Computed values

Crystal; Symmetry; System; Method; Remark; Result
bare (110) face of InP; -; "C atom (in CH3; bonded to 3 H, and to P of the surface) of reacted InMe3 (split into C2H6In (on In and P) and CH3 (on P)), adsorbed at an areal density of 0.68/nm²"; r2SCAN on r2SCAN+rVV10 geometries; other products may be lower; "Bader effective charge of carbon in the ground state -0.43 e; atoms-in-molecules (AIM) charge on C with the core vacancy present and its charge counted -1.29 e; adsorbate Bader electron gain in the core-hole state (overstates charge transfer) 0.39"
(La, Cl)-codoped ZrO₂ in the antipolar Pbca structure (6.25% cation and 3.12% anion substitution, respectively); -; fully relaxed Zr₃₀La₂O₆₂Cl₂ supercell, one special quasi-random structure; DFT (r2SCAN); not checked against measurements; "shortest lattice parameter of the pseudocubic cell 5.110 angstrom; intermediate pseudocubic lattice parameter 5.167 angstrom; length of the longest pseudocubic cell edge 5.336 angstrom"
O-vacancy defect in a-InGaZnO₄ cooled at 270 K ps⁻¹; -; N = 168 atoms, sample 2; r2SCAN + transition-state theory; "a learned potential made the glass; not checked against measurements; corrected for the glass's own relaxation"; "log10 D_eff [cm²/s] (T = 100 °C, EF = CBM, trapping at q = 0) -18.3; log10 D_eff [cm²/s] (T = 200 °C, EF = CBM, trapping at q = 0) -14.5; log10 D_eff [cm²/s] (T = 300 °C, EF = CBM, trapping at q = 0) -12.1"
α-cristobalite SiO₂(101), θ(F) = 4.9 nm⁻²; -; ligand transfer F* + PCl3 → Cl* + PFCl2, which hands Cl to a top Si atom (originally bonded to 3 O and 1 F), surface unit cell of 1.63 nm²; r2SCAN+rVV10; not checked against measurements; "adsorption energy E_ads prior to reaction, with negative values for exothermic adsorption -0.35 eV; energy of the separated products relative to the separated reactants 0.23 eV; reaction energy with products still adsorbed, relative to the separated reactants -0.01 eV; reaction energy of the product desorption step 0.24 eV"
clean Si(100)-p(2×2) (buckled dimers) + 5.1 HBr/nm²; -; recoil ejection of H from the surface, T = 0 K, cell area A = 1.18 nm², E_recoil = 3.932 eV, outward and ⊥ surface, H bound to 1 surface Si, height −1.07 Å relative to the topmost atom, single trajectory; r2SCAN molecular dynamics; -; "strongest attractive force pulling the hydrogen atom back towards the surface 2.91 eV/Å; H height change z − z0 at the peak restoring force 0.80 angstrom; outgoing angle θ_out measured from the normal as the H gets clear of the surface 40 °; surface-parallel component of the H kinetic energy at escape 0.06 eV; instantaneous kinetic energy of the substrate atoms as the H breaks clear 0.17 eV; largest slab-atom displacement at the moment the ejected H comes clear 1.63 angstrom"
S-doped 2H-WSe₂ (P63/mmc, 6.25% of Se sites substituted, 2.0×10²¹ cm⁻³); -; neutral dopants periodically arranged in the layered bulk, cell fixed to the undoped r2SCAN+rVV10 one, spin-orbit interaction omitted; LAK on r2SCAN+rVV10 geometries; not checked against measurements; "energy of the conduction valley at 0.25 along K→H above the CBM, undoped host 0.263 eV; change upon doping in the energy offset from the CBM of the conduction valley at fractional position 0.25 on the path from K to H -0.039 eV; depth of the valence valley at K below the valence band edge in the undoped host 0.223 eV; change in the K-point valence valley depth below the VBM due to doping 0.040 eV"
reaction AlH3(N(CH3)3)* → AlH2(N(CH3)3)* + H* on Al/Cu-terminated η2-CuAl(001) (axes b < c < a); -; -; harmonic transition-state theory on RPBE//rev-vdW-DF2; -; "log10 k_fwd (s⁻¹) at 200 °C 6.9; log10 k_fwd (s⁻¹) at 300 °C 8.0; log10 k_fwd (s⁻¹) at 400 °C 8.8; log10(k_rev/s⁻¹) at 300 °C, per site at unit coverages 9.4; log10 of the reactive sticking probability at 300 °C -0.1"
initially bare ZrN(100), after adsorbing 19.1 H per nm²; -; removal of one surface atom as ZrH(g), 0.84 nm² cell; RPBE//r2SCAN+rVV10; "not checked against measurements; a rebuilt layer, which a real surface needn't reach; an upper bound"; removal energy at the easiest site found, with any ligands taken from the surface 7.72 eV
HfBr₄* + SiI₃* → HfBr₃* + SiBrI₃* on Si-terminated HfSi(210), indexed in the b < c < a setting; -; -; harmonic transition-state theory on optB88-vdW//rev-vdW-DF2; "the same calculation in rev-vdW-DF2 missed its lab check on barriers; an adsorbate has partly split; close to its periodic image, so may depend on the cell's size; only an estimate, as no saddle converged; a reactant or product has no intact minimum"; "log10 of the forward reaction rate per site in s⁻¹ at unit coverages and 200 °C 6.6; log10 of the forward reaction rate per site in s⁻¹ at unit coverages and 300 °C 7.6; log10 of the forward reaction rate per site in s⁻¹ at unit coverages and 400 °C 8.4"
a-La₂O₃/a-SiO₂ interface with a nearby oxygen vacancy; -; d = 1.5 Å from interface 2 into a-La₂O₃, local coordination 4 × La; DFT (r2SCAN); "one site in one model; the glass itself may hold the carrier; a nearby site is lower; a lower state of another sort isn't counted; not converged with the cell's size; a lower structure may be missing; the same calculation in HSE06 missed its lab check"; (+2/+1) charge transition level above the VBM of amorphous La₂O₃ 2.78 eV
bixbyite In2O3; Ia-3; N on O's site next to a vacancy of In, on the In site with 6 O neighbours at a mean 2.19 Å, net spin 1 μB at charge +1 and 2 μB at charge 0, in a metastable form at charge +1; HISS; "one charge is never the lowest (negative U); such values missed their lab check"; "reorganisation energy λ for q = +1, starting at the q = 0 equilibrium geometry 1.62 eV; electron–phonon coupling strength (Huang–Rhys factor) in charge state +1, from the geometry of charge state 0 59; effective vibrational energy ħΩ of the charge +1 state along the +1/0 configuration coordinate 25 meV; reorganisation energy λ for q = 0, starting at the q = +1 equilibrium geometry 1.76 eV; electron–phonon coupling strength (Huang–Rhys factor) in charge state 0, from the geometry of charge state +1 58; effective vibrational energy ħΩ of the charge 0 state along the +1/0 configuration coordinate 28 meV"
monoclinic HfO₂; P2₁/c; substitutional tungsten impurity at the hafnium site neighboring a substitutional magnesium impurity at the hafnium site (WHf–MgHf), charge -2, spin 1, about C1 symmetry, nucleus: W with 7 O at 1.96 to 2.22 Å, part of the defect and with the most spin; hybrid DFT (HSE06); "transition-metal guests' couplings missed their lab check; much of the isotropic part may be the PAW potential's error; the PAW potential made test molecules' isotropic parts too large; the orbital term is left out, and may be large; the isotropic part lacks core polarization; in a test radical the isotropic part was over 25% off the all-electron value"; "¹⁸³W hyperfine tensor principal value of smallest magnitude -155 MHz; principal ¹⁸³W hyperfine coupling constant (second largest in magnitude) -176 MHz; ¹⁸³W principal hyperfine coupling constant of largest magnitude -197 MHz"
amorphous gallium-zinc oxide (1:5 Ga:Zn); -; "Zn atom (neighbours O at 1.93, 1.94 and 1.95 Å; H at 1.68 Å; nearest metal Ga at 2.82 Å; 1.68 Å from the defect) at an O vacancy with one H 2.1 Å away (charge -1; as H on metal; the missing O was bonded to 1 Ga and 2 Zn; the metals nearest to the vacant site are Ga at 1.4 Å, Zn at 1.7 Å, Zn at 1.7 Å, Zn at 2.9 Å and Ga at 3.2 Å)"; r2SCAN ΔSCF; "not checked against measurements; a learned potential made the glass; metals trap two of the electrons, and in HSE06 such forms are almost never as stable as charge +1; without the cell's charged background, about 0.2 eV higher per unit of positive charge"; Zn 2p core-level shift (CLS) from the mean Zn binding energy in the pristine film -0.25 eV
cassiterite (SnO2); -; Re incorporated on the Sn sublattice, charge +2, spin 1/2, about D2h symmetry, nucleus: Sn with 6 O at 2.04 to 2.14 Å, 3.22 Å from the atom with the most spin, mean of 2 alike; PBEsol on HSE06 geometries; -; Voronoi atomic spin population ρ 0.031 electrons
orthorhombic MgZnO₂ (Pmc2₁) doped with F at 1.56% of the O sites, i.e. 6.6×10²⁰ F per cm³; -; ordered alloy, periodic array of neutral dopants, site beside 2 Mg and 2 Zn, at the undoped r2SCAN lattice, site symmetry m, no spin-orbit coupling; DFT (r2SCAN); "the same calculation in HSE06 missed its lab check; another form is close in energy, and other methods may prefer it"; calculated change in Eg with doping (host-like valence edge to host-like conduction edge) -0.059 eV
added Mo atom in a-Y₂Si₂O₇; -; defect charge +2, ensemble average over cells; DFT (r2SCAN); a learned potential made the glass; "Bader charge of molybdenum (Mo) at the beginning of the diffusion hop 1.42 e; net spin moment at the start of migration 4 μ_B; distance from Mo to its nearest atom at the start of migration 2.05 angstrom; strain energy of the glass in the initial state of migration 3.42 eV"
amorphous InGaZnO_x (In/Ga/Zn molar ratio 1/2/1); -; O atom (neighbours Ga at 1.83 Å (which has 4 O), In at 2.10 Å (5 O), In at 2.16 Å (5 O)), sample 7, generated by quenching, no defect introduced, smeared by 1 eV, energy axis anchored to the peak position measured for ZnO; r2SCAN with a full core hole; "not checked against measurements; a learned potential made the glass"; "maximum cross-section σ_max of the 1st of 3 O K-edge absorption peaks 1.15 Mb; O K-edge absorption cross section at the 2nd of 3 peaks 0.82 Mb; maximum cross-section of the 3rd of 3 peaks in the O K-edge absorption spectrum 0.48 Mb"
α-Al₂O₃(0001) hydroxylated to 15.3 bridging OH/nm²; -; "reaction O-AlH2(NMe3)* + H2O → O-AlH(OH)(NMe3)* + H2 (co-reactant's ligand exchange; following O-H* + AlH3(NMe3) → O-AlH2(NMe3)* + H2; the grafted Al is bonded to one O and one OH of the surface), 1.37 nm² surface cell"; r2SCAN+rVV10; -; "E_HOMO − E_vac of the slab after the reaction step with any gaseous product removed -5.15 eV; E_LUMO − E_vac of the slab after reaction, with any gaseous byproduct removed -0.61 eV; change in outward dipole moment per cell from the pre-reaction to the post-reaction surface (any gaseous product removed) -0.18 e Å"
thermal (non-plasma) ALD of MoSi₂ on the Mo/Si-terminated tetragonal MoSi₂(110) surface, MoCl₅ first, then SiH₃Cl; -; doses: 10 Pa for 2 s then 100 Pa for 10 s, with 5 s purges; a mean-field microkinetic model on rev-vdW-DF2 (worse than guessing on published processes); "this model missed its lab check; some by-products' volatility is assumed; by-products leave only because the model's crowding weakens their binding; self-limited growth; the amount may depend on the film's assumed reach"; "net Mo gain per ALD cycle at a substrate temperature of 400 °C 3.6 atoms/nm²; net Si gain per ALD cycle at a substrate temperature of 400 °C 7.3 atoms/nm²"
gas-phase dissociative electron attachment e⁻ + CoCp(NCMe) → Co(NCMe) + Cp⁻; -; NCMe: acetonitrile; ωB97M-V//ωB97X-D3(BJ); "not checked against measurements; a ground state's spin is unsure; spin-contaminated"; thermodynamic energy threshold E_thr at 0 K 1.98 eV
amorphous indium-gallium oxide (3:1 In:Ga); -; "O atom (bonded to 3 In and 1 Ga; 3.52 Å from the defect) at an O vacancy (charge +2; the missing O was bonded to 3 In; nearest metals In at 2.4 Å, In at 2.6 Å, In at 2.8 Å, In at 2.8 Å and Ga at 2.9 Å)"; DFT (r2SCAN); "not checked against measurements; a learned potential made the glass; without the cell's charged background, about 0.2 eV higher per unit of positive charge; with the core hole its sign may differ"; "O 1s BE shift (initial state only) vs. mean O BE of the defect-free film -0.05 eV; O 1s binding energy shift without final-state effects, relative to the same atom in the absence of the defect 0.06 eV"
bare Nb(110) following nitrogen adsorption, 3.3 × 10¹⁴ cm⁻² N added; -; surface unit cell of 0.92 nm²; r2SCAN+rVV10; -; number of back bonds broken in the simulation cell 0
Cr dissolved interstitially in a-SiCN:H with 39% H; -; defect charge 0, ensemble average over cells; DD-PBE0 on r2SCAN geometries; "not checked against measurements; the glass is a bond-switching model; a lower path may be missing; a saddle is unconfirmed"; effective migration barrier over 10 Å, measured from the lowest site 2.65 eV
amorphous gallium-zinc oxide (2:1 Ga:Zn); -; "O atom (bonded to 3 Ga; 2.82 Å from the defect) at an O vacancy holding one H (charge +1; as H on metal; the missing O was bonded to 2 Ga and 1 Zn; nearest metals Ga at 1.7 Å, Zn at 2.0 Å, Ga at 2.5 Å, Zn at 2.9 Å and Ga at 3.1 Å)"; DFT (r2SCAN); "such values missed their lab check; a learned potential made the glass; includes a lasting rearrangement of the glass"; "¹⁷O C_Q 5.24 MHz; ηQ 0.24"
Si₄O₅N₂ on (001)-oriented Si; -; "Si atom (bonded to 1 O at 1.62 Å, 1 H at 1.72 Å and 2 Si at 2.35 to 2.39 Å; 2.7 Å from the defect's centre; 1.0 Å into the Si from the interface) at a regular Si-Si bond with added 2 H (charge +2; 0.6 Å into the Si from the interface) in a stack"; hybrid DFT (HSE06); one small model of the interface; ground-state intrinsic atomic orbital charge q_IAO of Si 0.79 e
reaction Al(N(CH3)2)(EtCp)* → Al(N(CH3)2)* + (EtCp)* on Al-terminated NiAl(100); -; -; r2SCAN+rVV10//rev-vdW-DF2; "this method puts whole depositions too far uphill; an adsorbate's ring lies on the surface, and has nearly left its metal"; ΔE_rxn (species adsorbed separately) -0.54 eV
IrSi; Pnma; freestanding NW (wire axis ∥ [001], D = 0.86 nm), 26-atom Ir₁₃Si₁₃ repeat unit, axial transport at 300 K; DFT (r2SCAN); not checked against measurements; "conductance in the ballistic limit 1.90 G₀; Sharvin conductance per unit area 0.251 ×10¹⁵ S/m²; ballistic conductance per area normalized to the bulk value 0.788; ratio of electrical conductivity to that of the bulk for a common constant relaxation time 0.540"
4H-SiC; P63mc; Cl on C's site next to Ti on Si's site, 4H polytype, charge 0, spin 1/2, on the quasi-cubic site of C and the quasi-cubic site of Si, about Cs symmetry, nucleus: Si with 4 C at 1.84 to 1.94 Å, 2.7 Å from the atom with the most spin, mean of 2 alike; hybrid DFT (HSE06); "the ground state is unsure; the isotropic part lacks core polarization"; "Fermi-contact hyperfine coupling a for silicon-29 -24.9 MHz; silicon-29 dipolar hyperfine coupling constant (A∥ − A_iso)/2 -0.97 MHz"
C11b-WSi₂ (112)[1-10] STGB with interstitial O; -; A = 0.82 nm² per solute; RPBE; not checked against measurements; effect of solute on work of separation, per solute atom, Rice-Wang (positive = cohesion-enhancing, negative = embrittling), without solute rearrangement to other surface sites -1.88 eV
the transition state for diffusion of S into the Si-terminated C54-TiSi2(111) surface; -; axes a < b < c, 1.5 S atoms/nm², between its most stable site on the surface and that up to 2.15 Å deep; rev-vdW-DF2; "the clean surface is partly reconstructed; the saddle leads to a state with a displaced host atom"; "signed vertical distance of S above the clean slab's top atoms -1.10 angstrom; shortest S–Ti distance 2.24 angstrom; shortest S–Si distance 2.29 angstrom; q_Bader(S) -1.26 e"
HfSiO4; I41/amd; Si on Hf's site next to interstitial H, in its lowest form at each charge; hybrid DFT (HSE06); not checked against measurements; "ΔV_rel (q = +2, EF = EV) -3.7 Å³; Ω_rel for q = +2 with EF at the conduction-band minimum 4.2 Å³"
a free-standing (100) film of 6 cation layers cut from β (C2/m) Ga2O3; -; indexed on a 12.2 × 3.0 × 5.8 Å cell, 2×1 cell, bare, doped with 2 N for O and 1 O vacancy per 35 Å² cell, dopants in the outermost cation layer; LDA on r2SCAN+rVV10 geometries; not checked against measurements; "dissolution energy of N from NH₃ with formation of H₂O 2.198 eV per N; vacuum-level step change ΔΔE_vac (doped minus undoped, dopant side minus opposite side) 0.61 eV"